| Formula | Space group | Theory | Result |
|---|---|---|---|
| BaTl3 | Cmcm | DFT (PBEsol) | coherence length ξ of the defect-free superconductor 298 nm; electron–phonon coupling constant times mean square phonon energy 32 meV²; Fermi-surface variation of the superconducting energy gap Δ 18 %; λL (clean limit) 59 nm; logarithmic average phonon frequency ω_log 5.6 meV |
| PtZr6Sb2 | No. 189 | DFT (PBEsol) | coherence length ξ of the defect-free superconductor 2161 nm; electron–phonon coupling constant times mean square phonon energy 105 meV²; λL (clean limit) 71 nm; logarithmic average phonon frequency ω_log 14.3 meV |
| ThCr2Si2-type Rh2SrAs2 | - | DFT (PBEsol) | coherence length ξ of the defect-free superconductor 195 nm; electron–phonon coupling constant times mean square phonon energy 123 meV²; Fermi-surface variation of the superconducting energy gap Δ 87 %; λL (clean limit) 61 nm; logarithmic average phonon frequency ω_log 9.6 meV |
| yttrium platinum borocarbide | No. 139 | DFT (PBEsol) | coherence length ξ of the defect-free superconductor 19 nm; electron–phonon coupling constant times mean square phonon energy 1518 meV²; Fermi-surface variation of the superconducting energy gap Δ 52 %; λL (clean limit) 56 nm; logarithmic average phonon frequency ω_log 18.5 meV |
| CeRuRh | Imma | DFT (PBEsol) | coherence length ξ of the defect-free superconductor 161 nm; electron–phonon coupling constant times mean square phonon energy 91 meV²; Fermi-surface variation of the superconducting energy gap Δ 72 %; λL (clean limit) 82 nm; logarithmic average phonon frequency ω_log 10.3 meV |
| B19 PtMo | - | DFT (PBEsol) | coherence length ξ of the defect-free superconductor 232 nm; electron–phonon coupling constant times mean square phonon energy 230 meV²; Fermi-surface variation of the superconducting energy gap Δ 49 %; λL (clean limit) 47 nm; logarithmic average phonon frequency ω_log 19.5 meV |
| PbPd6Se2 | No. 107 | DFT (PBEsol) | coherence length ξ of the defect-free superconductor 1624 nm; electron–phonon coupling constant times mean square phonon energy 57 meV²; λL (clean limit) 85 nm; logarithmic average phonon frequency ω_log 8.4 meV |
| Rh3H8 | No. 221 | DFT (PBEsol) | coherence length ξ of the defect-free superconductor 30 nm; electron–phonon coupling constant times mean square phonon energy 4591 meV²; Fermi-surface variation of the superconducting energy gap Δ 47 %; λL (clean limit) 68 nm; logarithmic average phonon frequency ω_log 38.0 meV |
| lanthanum tritelluride | No. 63 | DFT (PBEsol) | coherence length ξ of the defect-free superconductor 936 nm; electron–phonon coupling constant times mean square phonon energy 57 meV²; Fermi-surface variation of the superconducting energy gap Δ 86 %; λL (clean limit) 44 nm; logarithmic average phonon frequency ω_log 9.2 meV |
| titanium nitride | - | DFT (PBEsol) | coherence length ξ of the defect-free superconductor 71 nm; electron–phonon coupling constant times mean square phonon energy 1252 meV²; Fermi-surface variation of the superconducting energy gap Δ 41 %; λL (clean limit) 32 nm; logarithmic average phonon frequency ω_log 36.2 meV |
| hexagonal osmium diboride | - | DFT (PBEsol) | coherence length ξ of the defect-free superconductor 71 nm; electron–phonon coupling constant times mean square phonon energy 927 meV²; Fermi-surface variation of the superconducting energy gap Δ 88 %; λL (clean limit) 64 nm; logarithmic average phonon frequency ω_log 22.4 meV |
| RuLaBN | No. 129 | DFT (PBEsol) | coherence length ξ of the defect-free superconductor 97 nm; electron–phonon coupling constant times mean square phonon energy 578 meV²; Fermi-surface variation of the superconducting energy gap Δ 161 %; λL (clean limit) 51 nm; logarithmic average phonon frequency ω_log 19.1 meV |